Relaxed structures from a DFT study of Si on P's site in GaAl3P4 (P-43m)

They can include metastable forms and reference structures, such as a clean host or a free molecule. Learned potentials proposed many of the starting structures, and made any amorphous part.

A periodic cell (Al18Ga6P23Si, charge -1), relaxed in r2SCAN:
48
Lattice="-5.4726 -5.4726 5.4726 -5.4726 5.4726 5.4726 -5.4726 0 -10.9453" pbc="T T T"
P -6.857 1.38 -6.841
Ga -10.921 -5.456 -5.46
Al -8.203 -2.719 -5.49
Ga -10.94 -0.009 -5.474
Ga -5.464 0.014 -5.496
Al -8.213 2.738 -5.475
Si -9.566 -4.097 -4.101
P -6.822 -1.345 -4.122
P -9.574 1.37 -4.107
Al -2.735 -0.002 -2.751
Al -10.952 -2.722 -2.735
Al -5.491 -2.732 -2.737
Al -13.688 0.009 -2.723
Al -8.211 -0.008 -2.743
Al -10.944 2.736 -2.749
Al -5.457 2.723 -2.748
P -4.103 -1.375 -1.379
P -9.588 -1.345 -1.353
P -12.298 1.379 -1.381
P -6.841 1.367 -1.376
P -9.569 4.075 -1.355
Al -8.206 -2.729 -0.017
Ga -10.955 0.011 0.014
Ga -5.469 -0.003 -0.012
Al -8.216 2.717 0.009
P -4.098 1.371 1.343
P -9.56 -4.106 1.352
P -12.299 -1.39 1.377
P -6.843 -1.364 1.364
P -9.581 1.368 1.392
P -6.839 4.087 1.367
Al -5.48 -2.729 2.745
Al -13.677 -0.018 2.745
Al -8.21 -0.004 2.742
Al -2.723 0.01 2.711
Al -5.461 2.722 2.727
P -6.852 -4.117 4.084
P -9.577 -1.373 4.106
P -4.093 -1.342 4.072
P -12.3 1.355 4.118
P -6.84 1.366 4.102
P -4.114 4.086 4.086
Al -8.191 -2.734 5.462
Ga -10.938 0.001 5.488
Al -8.218 2.726 5.476
P -6.861 -1.346 6.846
P -6.851 4.088 6.82
P -9.583 1.374 6.856

A periodic cell (Al18Ga6P23Si, charge +1, atomic moments summing to 0.9 μB), relaxed in r2SCAN with forces of up to 0.17 eV/Å left:
48
Lattice="-5.4726 -5.4726 5.4726 -5.4726 5.4726 5.4726 -5.4726 0 -10.9453" pbc="T T T"
P -9.585 -1.397 -6.818
P -6.897 1.354 -6.802
Al -8.081 -2.732 -5.536
Ga -10.947 -0.007 -5.463
Ga -5.457 0.021 -5.479
Al -8.234 2.734 -5.451
Si -9.602 -4.065 -4.097
P -6.81 -1.36 -4.105
P -9.576 1.356 -4.105
Al -10.914 2.738 -2.76
Al -11.068 -2.719 -2.686
Al -8.207 -0.01 -2.748
Al -2.741 -0.012 -2.748
Al -5.458 2.721 -2.735
P -6.813 -4.078 -1.363
P -15.045 -1.357 -1.365
P -9.572 -1.388 -1.389
P -4.096 -1.361 -1.365
P -12.256 1.349 -1.412
P -6.844 1.364 -1.382
P -9.573 4.128 -1.389
Al -8.206 -2.733 -0.004
Ga -10.91 0.001 -0.009
Ga -5.477 0.005 -0.002
Al -8.195 2.739 -0.012
P -12.271 -1.393 1.335
P -9.561 -4.099 1.363
P -6.845 -1.361 1.364
P -1.394 -1.381 1.394
P -9.565 1.378 1.361
P -4.108 1.367 1.372
P -6.837 4.107 1.364
Al -5.48 -2.728 2.728
Al -8.204 0.008 2.733
Al -2.76 -0.003 2.749
Al -10.917 2.747 2.732
Al -5.483 2.732 2.734
Al -13.552 -0.056 2.766
P -6.868 -4.077 4.091
P -9.578 -1.363 4.093
P -6.835 1.367 4.11
Ga -5.575 5.415 5.41
Al -8.235 -2.725 5.477
Ga -10.932 -0.008 5.476
Al -8.214 2.728 5.465
P -6.88 -1.348 6.837
P -9.59 1.383 6.842
Al -8.223 0.024 8.203

A periodic cell (Al18Ga6P23Si, charge +3), relaxed in r2SCAN:
48
Lattice="-5.4726 -5.4726 5.4726 -5.4726 5.4726 5.4726 -5.4726 0 -10.9453" pbc="T T T"
P -9.585 -1.409 -6.786
P -6.953 1.328 -6.77
Ga -10.948 -0.015 -5.466
Ga -5.356 0.143 -5.522
Al -8.063 -2.552 -5.38
Al -8.305 2.702 -5.439
P -6.654 -1.171 -4.164
P -9.629 1.36 -4.077
Si -8.909 -3.314 -3.141
Al -2.757 0.016 -2.759
Al -8.115 0.084 -2.811
Al -10.986 2.696 -2.721
Al -11.212 -2.743 -2.602
P -7.081 -3.906 -1.706
P -9.48 -1.378 -1.509
P -4.088 -1.377 -1.395
P -6.8 1.391 -1.381
P -12.386 1.391 -1.33
P -9.629 4.04 -1.328
Al -8.178 -2.645 0.014
Ga -10.998 0.032 -0.044
Ga -5.443 0.008 -0.031
Al -8.202 2.682 -0.012
P -9.492 -4.028 1.331
P -12.291 -1.43 1.287
P -9.555 1.303 1.321
P -1.426 -1.398 1.42
P -6.782 -1.347 1.359
P -4.109 1.357 1.37
P -6.886 4.08 1.372
Al -10.869 2.81 2.594
Al -10.913 -2.761 2.71
Al -8.172 -0.004 2.72
Al -5.496 2.689 2.726
Al -5.468 -2.732 2.752
Al -2.805 -0.019 2.764
Al -13.491 -0.381 2.943
P -6.874 -4.073 4.097
P -9.558 -1.379 4.059
P -6.844 1.348 4.115
P -4.113 4.09 4.088
Ga -5.787 5.19 5.22
Al -8.225 2.713 5.441
Al -8.238 -2.741 5.503
Ga -10.788 -0.209 5.63
P -6.872 -1.359 6.849
P -9.605 1.385 6.833
Al -8.24 0.024 8.216

A periodic cell (Al18Ga6P23Si, charge +3, atomic moments summing to 0.8 μB), relaxed in r2SCAN with forces of up to 0.16 eV/Å left:
48
Lattice="-5.4726 -5.4726 5.4726 -5.4726 5.4726 5.4726 -5.4726 0 -10.9453" pbc="T T T"
P -6.847 1.359 -6.868
Al -8.045 -2.57 -5.563
Ga -5.427 0.08 -5.513
Al -8.227 2.699 -5.485
P -6.786 -1.255 -4.096
P -9.586 1.368 -4.119
Si -8.75 -3.559 -3.269
Al -5.423 -2.663 -2.786
Al -10.955 2.691 -2.756
Al -2.758 0.003 -2.748
Al -8.199 0.077 -2.732
Al -5.446 2.693 -2.731
Al -11.044 -2.564 -2.572
P -7.059 -3.952 -1.589
P -4.102 -1.354 -1.363
P -12.349 1.36 -1.379
P -6.826 1.384 -1.352
P -9.561 -1.253 -1.318
P -9.643 4.017 -1.312
Al -8.247 -2.656 0.044
Ga -5.473 0 -0.001
Ga -10.984 0.078 0.039
Al -8.21 2.689 0.027
P -12.254 -1.453 1.306
P -9.549 -4.092 1.355
P -6.825 -1.358 1.376
P -1.409 -1.403 1.402
P -9.58 1.364 1.4
P -4.112 1.362 1.363
P -6.877 4.103 1.367
Al -5.469 -2.732 2.727
Al -8.192 0.003 2.739
Al -2.768 0.009 2.727
Al -5.486 2.709 2.711
Al -13.565 -0.397 2.855
P -6.861 -4.074 4.092
P -9.56 -1.385 4.072
P -4.121 -1.37 4.119
P -6.843 1.371 4.102
Ga -5.766 5.182 5.2
Al -8.231 2.716 5.441
Al -8.227 -2.742 5.504
Ga -10.87 -0.139 5.533
Ga -5.479 0.019 5.467
P -6.838 -1.358 6.829
P -9.617 1.378 6.808
Al -8.237 0.013 8.175
P -9.557 -1.386 9.55

A periodic cell (Al18Ga6P23Si, atomic moments summing to 0.4 μB), relaxed in r2SCAN:
48
Lattice="-5.4726 -5.4726 5.4726 -5.4726 5.4726 5.4726 -5.4726 0 -10.9453" pbc="T T T"
Al -8.206 -0.007 -8.195
P -9.568 -1.388 -6.795
P -6.868 1.378 -6.816
Al -8.096 -2.725 -5.455
Ga -5.457 0.039 -5.48
Al -8.227 2.743 -5.466
Ga -10.948 5.442 -5.46
Ga -10.945 -0.001 -5.447
Si -9.65 -4.071 -4.104
P -6.792 -1.327 -4.086
P -9.572 1.375 -4.093
Al -10.937 2.748 -2.751
Al -10.987 -2.678 -2.679
Al -5.444 -2.708 -2.724
Al -8.202 0.012 -2.73
Al -2.727 0.005 -2.736
P -4.086 -1.355 -1.355
P -12.274 1.372 -1.374
P -6.832 1.383 -1.368
P -9.574 4.145 -1.398
P -6.808 -4.073 -1.348
P -9.563 -1.338 -1.341
Al -8.197 -2.714 0.011
Ga -10.914 0.027 0.017
Ga -5.465 0.008 0.006
Al -8.203 2.757 -0.013
P -9.551 -4.093 1.37
P -12.278 -1.381 1.35
P -6.827 -1.356 1.386
P -1.397 -1.39 1.375
P -9.559 1.398 1.383
P -4.093 1.362 1.375
P -6.839 4.103 1.368
Al -10.922 -2.735 2.741
Al -13.568 -0.004 2.745
Al -8.198 0.013 2.745
Al -5.469 2.725 2.73
Al -5.478 -2.732 2.766
P -6.854 -4.107 4.109
P -9.565 -1.361 4.112
P -6.831 1.37 4.115
P -4.119 4.088 4.092
Al -8.2 -2.731 5.486
Ga -10.931 -0.002 5.492
Al -8.215 2.725 5.482
P -6.872 -1.333 6.864
P -9.589 1.387 6.86
Al -8.231 0.022 8.232

A periodic cell (Al18Ga6P23Si, charge +2, atomic moments summing to 1.4 μB), relaxed in r2SCAN with forces of up to 0.16 eV/Å left:
48
Lattice="-5.4726 -5.4726 5.4726 -5.4726 5.4726 5.4726 -5.4726 0 -10.9453" pbc="T T T"
P -6.86 1.344 -6.829
Al -8.093 -2.632 -5.579
Ga -5.449 0.019 -5.468
Al -8.224 2.73 -5.461
Si -9.587 -4.131 -4.116
P -6.819 -1.358 -4.086
P -9.575 1.365 -4.107
Al -10.929 2.73 -2.757
Al -8.201 0.018 -2.747
Al -2.747 -0.017 -2.75
Al -5.459 2.728 -2.725
Al -11.056 -2.632 -2.633
P -6.811 -4.082 -1.356
P -15.035 -1.376 -1.38
P -9.54 -1.364 -1.367
P -4.102 -1.362 -1.368
P -12.294 1.347 -1.385
P -6.836 1.371 -1.378
P -9.596 4.097 -1.363
Al -8.196 -2.742 0.012
Ga -10.922 0.013 0.006
Ga -5.481 -0.005 -0.008
Al -8.186 2.728 0
P -12.284 -1.383 1.337
P -9.567 -4.095 1.37
P -6.84 -1.365 1.365
P -1.395 -1.384 1.391
P -9.557 1.37 1.366
P -4.117 1.369 1.363
P -6.84 4.111 1.363
Al -5.481 -2.741 2.715
Al -8.198 -0.004 2.736
Al -2.758 0.009 2.725
Al -10.915 2.732 2.73
Al -5.495 2.727 2.723
Al -13.556 -0.097 2.836
P -6.866 -4.083 4.086
P -9.573 -1.363 4.095
P -4.138 -1.366 4.1
P -6.843 1.372 4.105
Ga -5.584 5.389 5.379
Al -8.237 -2.739 5.471
Ga -10.925 -0.019 5.481
Ga -5.477 0.023 5.474
Al -8.22 2.727 5.455
P -6.856 -1.358 6.813
P -9.581 1.374 6.836
Al -8.223 0.013 8.198

A periodic cell (Al36Ga12P47Si, charge -1), relaxed in r2SCAN:
96
Lattice="5.4726 10.9453 5.4726 5.4726 5.4726 -10.9453 -5.4726 10.9453 -5.4726" pbc="T T T"
Al -0.005 13.696 -13.686
P 1.373 15.03 -12.297
Ga -0.003 16.421 -10.96
Al 2.735 19.154 -10.962
Al 2.752 8.206 -10.949
Ga 0.003 10.948 -10.947
Al 2.736 13.673 -10.944
P 4.084 9.593 -9.57
P 1.374 12.317 -9.58
P -1.365 15.05 -9.581
P 4.106 15.05 -9.581
P 1.372 17.79 -9.582
P 4.1 20.522 -9.581
Al 2.749 5.465 -8.211
Al 0.005 8.207 -8.212
Al 5.461 8.215 -8.2
Al -2.737 10.938 -8.198
Al 2.726 10.947 -8.213
Al 0.007 13.678 -8.224
Al 5.474 13.68 -8.213
Al 2.737 16.416 -8.215
Al 5.478 19.159 -8.213
Al 2.737 21.89 -8.208
P -1.353 12.324 -6.869
P 4.105 17.791 -6.85
P 4.078 6.853 -6.828
P 1.367 9.576 -6.842
P 6.827 9.595 -6.825
P 4.099 12.318 -6.846
P 1.371 15.049 -6.849
P 6.841 15.046 -6.843
P 1.369 20.52 -6.843
P 6.845 20.522 -6.842
P 4.102 23.263 -6.846
Al 2.735 2.734 -5.469
Ga -0.001 5.476 -5.471
Al -2.739 8.223 -5.479
Al 2.723 8.205 -5.466
Ga -0.013 10.946 -5.478
Ga -5.449 10.968 -5.451
Ga 5.472 10.953 -5.464
Al -2.727 13.688 -5.487
Al 2.733 13.68 -5.474
Al 8.204 13.674 -5.466
Ga 0.01 16.426 -5.474
Ga 5.476 16.42 -5.473
Al 2.745 19.158 -5.474
P 1.368 6.843 -4.1
P -1.352 9.558 -4.102
P 4.099 9.576 -4.103
Si -4.094 12.326 -4.096
P 1.364 12.318 -4.104
P 6.835 12.317 -4.092
P 4.104 15.048 -4.105
P 9.562 15.037 -4.118
P -1.351 15.067 -4.121
P 1.382 17.79 -4.111
P 6.85 17.787 -4.104
P 4.108 20.524 -4.106
Al -0.002 2.732 -2.722
Al 2.735 5.473 -2.749
Al 0.003 8.201 -2.739
Al 5.473 8.207 -2.74
Al -2.733 10.929 -2.734
Al 2.731 10.944 -2.739
Al -0.015 13.682 -2.739
Al 5.473 13.685 -2.729
Al -2.737 16.4 -2.739
Al 2.739 16.417 -2.737
Al 0.008 19.147 -2.743
P 1.377 4.121 -1.391
P -1.37 6.84 -1.373
P 4.101 6.846 -1.375
P 1.367 9.577 -1.369
P -1.361 12.306 -1.363
P 4.096 12.318 -1.371
P 1.367 15.049 -1.373
P 6.841 15.051 -1.366
P -1.376 17.787 -1.377
P 4.102 17.791 -1.373
P 1.356 20.509 -1.386
Ga -0.001 5.458 -0.002
Al 2.734 8.207 0
Ga 5.473 10.948 0.002
Ga 0.004 10.958 0.002
Al 2.735 13.686 0.004
Ga -0.001 16.423 -0.002
P 1.371 6.836 1.369
P 4.104 9.574 1.367
P 1.374 12.317 1.372
P 6.843 12.313 1.374
P 4.107 15.049 1.371
P 1.369 17.795 1.367
Al 2.736 10.948 2.735
Al 2.734 16.419 2.732
P 4.089 12.303 4.088

A periodic cell (Al36Ga12P47Si, charge +1, atomic moments summing to 1 μB), relaxed in r2SCAN:
96
Lattice="5.4726 10.9453 5.4726 5.4726 5.4726 -10.9453 -5.4726 10.9453 -5.4726" pbc="T T T"
Al 0.004 13.687 -13.69
P 1.369 15.032 -12.298
P 4.102 23.257 -12.314
Al 2.747 13.675 -10.937
Ga 0.011 16.41 -10.94
Al 2.743 19.14 -10.937
Ga 5.473 21.889 -10.942
P 4.084 9.584 -9.59
P 1.364 12.306 -9.578
P -1.37 15.038 -9.577
P 4.106 15.041 -9.57
P 1.372 17.778 -9.573
P 6.844 17.792 -9.57
P 4.101 20.523 -9.578
Al 5.397 8.262 -8.164
Al 2.721 10.949 -8.201
Al 8.206 10.945 -8.209
Al 0.014 13.692 -8.215
Al 5.472 13.675 -8.206
Al 2.741 16.411 -8.206
Al 8.19 16.406 -8.225
Al 0.008 19.147 -8.206
Al 5.466 19.155 -8.209
Al 2.736 21.885 -8.21
P -1.353 12.293 -6.851
P 9.535 17.802 -6.881
P 4.098 23.268 -6.852
P 4.089 6.816 -6.832
P 1.372 9.565 -6.842
P 6.852 9.567 -6.84
P 4.103 12.307 -6.844
P 1.374 15.042 -6.834
P 6.836 15.047 -6.842
P 4.098 17.788 -6.843
P 1.368 20.518 -6.842
P 6.831 20.53 -6.846
Al -2.741 8.215 -5.464
Al 2.732 8.213 -5.462
Ga 0.016 10.938 -5.461
Ga 5.467 10.948 -5.467
Al -2.67 13.741 -5.539
Al 2.741 13.677 -5.464
Al 8.2 13.676 -5.484
Ga 0.013 16.424 -5.474
Ga 5.466 16.417 -5.475
Ga 10.876 16.446 -5.525
Al 2.735 19.154 -5.474
Al 8.183 19.155 -5.483
Ga 5.461 21.895 -5.48
P 1.377 6.827 -4.101
P -1.337 9.553 -4.104
P 4.112 9.568 -4.103
Si -4.091 12.251 -4.091
P 1.381 12.306 -4.096
P 6.845 12.314 -4.102
P -1.354 15.047 -4.085
P 4.104 15.049 -4.102
P 9.567 15.051 -4.11
P 1.373 17.789 -4.091
P 6.834 17.788 -4.105
P 4.101 20.52 -4.106
Al 2.753 5.472 -2.743
Al 0.018 8.196 -2.725
Al -2.649 10.916 -2.669
Al 2.744 10.935 -2.727
Al 0.021 13.67 -2.722
Al 5.465 13.678 -2.735
Al 2.74 16.415 -2.727
Al 8.189 16.409 -2.744
Al -0.011 19.153 -2.734
Al 5.466 19.155 -2.736
Al 2.729 21.886 -2.746
P 1.361 4.107 -1.376
P -1.369 6.836 -1.369
P 4.106 6.836 -1.363
P 1.378 9.568 -1.361
P 4.104 12.312 -1.367
P 6.834 15.045 -1.37
P 1.375 15.051 -1.362
P 4.1 17.795 -1.369
P 1.366 20.529 -1.367
P -1.325 12.312 -1.329
Ga 0.001 5.478 0.002
Al 2.742 8.203 0.005
Ga 0.025 10.934 0.026
Ga 5.474 10.941 -0.002
Al 2.741 13.68 0.004
Al 8.205 13.678 -0.007
Ga 5.468 16.421 -0.003
P 1.371 6.837 1.372
P 4.106 9.575 1.369
P 6.842 12.314 1.368
P 4.105 15.055 1.366
P 1.369 17.791 1.37
Al 5.469 13.68 2.721
Al 2.734 16.416 2.734

A periodic cell (Al36Ga12P47Si, atomic moments summing to 0.5 μB), relaxed in r2SCAN with forces of up to 0.12 eV/Å left:
96
Lattice="5.4726 10.9453 5.4726 5.4726 5.4726 -10.9453 -5.4726 10.9453 -5.4726" pbc="T T T"
Si 1.336 17.732 -15.012
P 1.368 15.036 -12.306
P 4.122 17.781 -12.293
P 4.1 23.266 -12.316
Ga 0.008 16.425 -10.959
Al 2.73 19.151 -10.952
Ga 5.463 10.961 -10.943
Al 2.734 13.68 -10.94
Ga 5.479 16.42 -10.931
Ga 5.468 21.893 -10.945
P 4.067 9.612 -9.591
P 1.348 12.32 -9.574
P 6.839 12.317 -9.571
P 4.099 15.047 -9.574
P -1.372 15.05 -9.581
P 1.367 17.787 -9.576
P 6.841 17.79 -9.573
P 4.095 20.523 -9.582
Al 0.002 8.209 -8.211
Al 5.46 8.304 -8.214
Al 2.717 10.96 -8.209
Al 8.202 10.955 -8.195
Al -0.012 13.687 -8.21
Al 5.465 13.681 -8.204
Al 2.73 16.413 -8.21
Al 8.199 16.417 -8.216
Al 0.001 19.153 -8.209
Al 5.464 19.156 -8.214
Al 2.731 21.888 -8.213
Al 5.47 24.635 -8.22
P 4.112 6.851 -6.859
P 6.832 20.528 -6.851
P 4.095 23.266 -6.853
P 1.369 9.577 -6.842
P 6.835 9.611 -6.814
P -1.387 12.304 -6.828
P 4.092 12.32 -6.84
P 1.361 15.042 -6.839
P 6.837 15.047 -6.846
P 4.095 17.788 -6.848
P 1.366 20.521 -6.842
Ga 0.003 5.476 -5.472
Al 2.746 8.214 -5.478
Ga 0.006 10.939 -5.462
Ga 5.467 10.965 -5.454
Al 2.734 13.683 -5.465
Al 8.197 13.676 -5.473
Al -2.7 13.758 -5.495
Ga 0.01 16.425 -5.474
Ga 5.471 16.418 -5.478
Al 2.737 19.155 -5.475
Al 8.203 19.154 -5.487
Ga 5.463 21.894 -5.481
P 1.387 6.834 -4.105
P -1.335 9.542 -4.106
P 4.102 9.577 -4.098
P 1.372 12.314 -4.094
P 6.834 12.324 -4.09
P 9.561 15.036 -4.119
P -1.355 15.063 -4.079
P 4.104 15.052 -4.103
P 1.376 17.782 -4.106
P 6.841 17.79 -4.11
P 4.102 20.524 -4.104
Al 8.216 16.419 -2.752
Al 2.747 5.473 -2.741
Al 0.021 8.195 -2.735
Al -2.673 10.914 -2.724
Al 2.737 10.942 -2.726
Al 0.008 13.674 -2.718
Al 5.472 13.692 -2.727
Al 2.74 16.414 -2.731
Al -0.001 19.143 -2.747
Al 2.72 21.878 -2.737
P 1.351 4.114 -1.373
P -1.375 6.849 -1.376
P 4.101 6.841 -1.365
P 1.37 9.574 -1.361
P 4.103 12.32 -1.367
P 1.371 15.052 -1.363
P 6.847 15.059 -1.369
P 4.105 17.79 -1.373
P 1.359 20.497 -1.391
Al 2.736 8.209 0.006
Ga 5.471 10.944 0.001
Al 2.738 13.683 0.007
Al 8.206 13.68 -0.004
Al 2.733 19.156 -0.005
P 4.102 9.575 1.367
P 6.841 12.316 1.369
P 4.106 15.054 1.368
P 1.367 17.791 1.365
Al 5.463 13.671 2.736
Al 2.733 16.42 2.732
P 4.081 12.309 4.082
Ga 5.47 10.947 5.448

A periodic cell (Al18Ga6P23Si, charge +2, net moment 3 μB), relaxed in HSE06 with forces of up to 0.12 eV/Å left:
48
Lattice="-5.4726 -5.4726 5.4726 -5.4726 5.4726 5.4726 -5.4726 0 -10.9453" pbc="T T T"
P -6.868 -1.387 -9.546
P -6.859 1.339 -6.828
Al -8.069 -2.603 -5.606
Ga -5.45 0.016 -5.462
Al -8.223 2.725 -5.46
Si -9.593 -4.136 -4.126
P -6.823 -1.36 -4.077
P -9.575 1.361 -4.105
Al -10.927 2.727 -2.754
Al -8.198 0.024 -2.739
Al -2.748 -0.016 -2.748
Al -5.458 2.727 -2.724
Al -11.079 -2.605 -2.606
P -6.818 -4.077 -1.354
P -15.022 -1.382 -1.389
P -9.535 -1.362 -1.365
P -4.1 -1.365 -1.37
P -12.295 1.342 -1.385
P -6.835 1.374 -1.373
P -9.599 4.093 -1.359
Al -8.197 -2.737 0.02
Ga -10.919 0.013 0.01
Ga -5.476 -0.003 -0.007
Al -8.184 2.729 0.004
P -12.289 -1.386 1.336
P -9.567 -4.095 1.371
P -6.839 -1.362 1.366
P -9.557 1.373 1.367
P -4.115 1.373 1.367
P -6.842 4.114 1.366
Al -5.479 -2.737 2.708
Al -8.201 -0.003 2.734
Al -2.76 0.012 2.724
Al -10.912 2.732 2.734
Al -5.499 2.728 2.722
Al -13.535 -0.125 2.865
P -6.863 -4.075 4.083
P -9.574 -1.365 4.093
P -4.139 -1.365 4.095
P -6.848 1.374 4.1
Ga -5.612 5.349 5.34
Al -8.242 -2.738 5.468
Ga -10.925 -0.019 5.479
Ga -5.48 0.027 5.467
Al -8.221 2.728 5.451
P -6.855 -1.361 6.809
P -9.578 1.375 6.835
Al -8.22 0.014 8.19

A periodic cell (Al18Ga6P23Si, charge +1, net moment 2 μB), relaxed in HSE06 with forces of up to 0.10 eV/Å left:
48
Lattice="-5.4726 -5.4726 5.4726 -5.4726 5.4726 5.4726 -5.4726 0 -10.9453" pbc="T T T"
P -6.873 -1.384 -9.54
P -9.587 -1.403 -6.815
P -6.897 1.351 -6.802
Al -8.065 -2.719 -5.543
Ga -10.949 -0.004 -5.463
Ga -5.457 0.019 -5.476
Al -8.228 2.733 -5.449
Si -9.607 -4.054 -4.095
P -6.808 -1.362 -4.096
P -9.573 1.359 -4.104
Al -10.915 2.735 -2.758
Al -11.086 -2.706 -2.678
Al -8.205 -0.005 -2.747
Al -2.74 -0.012 -2.747
Al -5.456 2.719 -2.734
P -6.812 -4.073 -1.362
P -15.034 -1.356 -1.364
P -9.566 -1.394 -1.396
P -4.094 -1.362 -1.366
P -12.257 1.348 -1.411
P -6.843 1.366 -1.38
P -9.574 4.13 -1.396
Al -8.205 -2.731 0
Ga -10.905 -0.004 -0.014
Ga -5.476 0.004 -0.002
Al -8.194 2.743 -0.015
P -12.266 -1.395 1.335
P -9.559 -4.1 1.365
P -6.845 -1.361 1.366
P -9.56 1.377 1.356
P -4.112 1.368 1.379
P -6.839 4.107 1.366
Al -5.478 -2.727 2.724
Al -8.204 0.007 2.732
Al -10.91 2.744 2.731
Al -5.486 2.737 2.738
Al -13.53 -0.068 2.779
Al -2.767 -0.002 2.756
P -6.872 -4.068 4.09
P -9.578 -1.364 4.09
P -6.838 1.367 4.107
Ga -5.608 5.389 5.387
Al -8.243 -2.725 5.479
Ga -10.931 -0.009 5.476
Al -8.215 2.728 5.462
P -6.886 -1.349 6.832
P -9.586 1.384 6.841
Al -8.22 0.026 8.199

A periodic cell (Al18Ga6P23Si, charge -1), relaxed in HSE06:
48
Lattice="-5.4726 -5.4726 5.4726 -5.4726 5.4726 5.4726 -5.4726 0 -10.9453" pbc="T T T"
P -6.857 1.38 -6.841
Ga -10.921 -5.456 -5.46
Al -8.203 -2.719 -5.49
Ga -10.94 -0.009 -5.474
Ga -5.464 0.014 -5.496
Al -8.213 2.738 -5.475
Si -9.566 -4.097 -4.101
P -6.822 -1.345 -4.122
P -9.574 1.37 -4.107
Al -2.735 -0.002 -2.751
Al -10.952 -2.722 -2.735
Al -5.491 -2.732 -2.737
Al -13.688 0.009 -2.723
Al -8.211 -0.008 -2.743
Al -10.944 2.736 -2.749
Al -5.457 2.723 -2.748
P -4.103 -1.375 -1.379
P -9.588 -1.345 -1.353
P -12.298 1.379 -1.381
P -6.841 1.367 -1.376
P -9.569 4.075 -1.355
Al -8.206 -2.729 -0.017
Ga -10.955 0.011 0.014
Ga -5.469 -0.003 -0.012
Al -8.216 2.717 0.009
P -4.098 1.371 1.343
P -9.56 -4.106 1.352
P -12.299 -1.39 1.377
P -6.843 -1.364 1.364
P -9.581 1.368 1.392
P -6.839 4.087 1.367
Al -5.48 -2.729 2.745
Al -13.677 -0.018 2.745
Al -8.21 -0.004 2.742
Al -2.723 0.01 2.711
Al -5.461 2.722 2.727
P -6.852 -4.117 4.084
P -9.577 -1.373 4.106
P -4.093 -1.342 4.072
P -12.3 1.355 4.118
P -6.84 1.366 4.102
P -4.114 4.086 4.086
Al -8.191 -2.734 5.462
Ga -10.938 0.001 5.488
Al -8.218 2.726 5.476
P -6.861 -1.346 6.846
P -6.851 4.088 6.82
P -9.583 1.374 6.856

A periodic cell (Al18Ga6P23Si, net moment 1 μB), relaxed in HSE06:
48
Lattice="-5.4726 -5.4726 5.4726 -5.4726 5.4726 5.4726 -5.4726 0 -10.9453" pbc="T T T"
P -9.574 -1.403 -6.805
P -6.884 1.371 -6.826
Al -8.09 -2.734 -5.487
Ga -10.956 -0.012 -5.459
Ga -5.466 0.026 -5.499
Al -8.239 2.738 -5.471
Si -9.661 -4.104 -4.101
P -6.806 -1.347 -4.097
P -9.581 1.362 -4.103
Al -2.743 -0.005 -2.758
Al -10.939 2.745 -2.763
Al -11.001 -2.693 -2.693
Al -8.211 0.001 -2.74
P -6.804 -4.08 -1.35
P -9.573 -1.353 -1.359
P -4.089 -1.368 -1.369
P -12.275 1.353 -1.392
P -6.84 1.374 -1.384
P -9.571 4.144 -1.419
Al -8.204 -2.724 -0.004
Ga -10.908 0.018 0.008
Ga -5.473 -0.003 -0.011
Al -8.207 2.753 -0.03
P -12.278 -1.391 1.336
P -9.565 -4.102 1.351
P -6.833 -1.368 1.371
P -9.553 1.394 1.374
P -4.1 1.35 1.362
P -6.846 4.093 1.358
Al -10.928 -2.745 2.727
Al -13.551 -0.001 2.731
Al -8.2 0 2.735
Al -2.74 -0.018 2.739
Al -5.472 2.717 2.716
Al -10.921 2.75 2.739
Al -5.487 -2.743 2.752
P -6.876 -4.115 4.082
P -9.57 -1.375 4.099
P -6.835 1.363 4.101
P -4.121 4.081 4.078
Ga -5.498 5.452 5.442
Al -8.206 -2.741 5.475
Ga -10.933 -0.012 5.481
Al -8.216 2.719 5.471
P -9.595 1.384 6.846
P -6.867 4.082 6.834
P -6.882 -1.344 6.858
Al -8.243 0.017 8.214

A periodic cell (Al18Ga6P23Si, charge +3), relaxed in HSE06 with forces of up to 0.12 eV/Å left:
48
Lattice="-5.4726 -5.4726 5.4726 -5.4726 5.4726 5.4726 -5.4726 0 -10.9453" pbc="T T T"
P -9.578 -1.41 -6.784
P -6.969 1.319 -6.762
Ga -5.345 0.158 -5.527
Al -8.06 -2.548 -5.378
Al -8.313 2.703 -5.435
P -6.646 -1.163 -4.174
P -9.625 1.349 -4.076
Si -8.902 -3.303 -3.14
Al -8.11 0.08 -2.812
Al -5.446 2.712 -2.758
Al -2.762 0.02 -2.746
Al -10.982 2.689 -2.724
Al -11.215 -2.752 -2.589
P -7.084 -3.902 -1.71
P -9.484 -1.374 -1.515
P -4.094 -1.39 -1.398
P -6.798 1.382 -1.378
P -12.398 1.397 -1.34
P -9.635 4.031 -1.321
Ga -11.007 0.042 -0.051
Al -8.183 -2.641 0.009
Ga -5.445 -0.005 -0.03
Al -8.198 2.675 -0.013
P -9.485 -4.018 1.342
P -12.29 -1.428 1.283
P -9.556 1.299 1.318
P -6.787 -1.355 1.364
P -1.43 -1.404 1.429
P -4.118 1.359 1.364
P -6.9 4.082 1.38
Al -10.871 2.809 2.584
Al -8.167 0.002 2.72
Al -5.49 2.699 2.722
Al -5.463 -2.728 2.754
Al -2.816 -0.016 2.757
Al -13.488 -0.388 2.956
P -6.874 -4.061 4.099
P -9.548 -1.383 4.05
P -6.838 1.358 4.108
P -4.106 4.1 4.086
Ga -5.796 5.186 5.218
Al -8.222 2.713 5.44
Al -8.237 -2.739 5.51
Ga -5.475 -0.012 5.474
Ga -10.774 -0.231 5.644
P -9.605 1.391 6.828
P -6.856 -1.365 6.85
Al -8.236 0.024 8.202
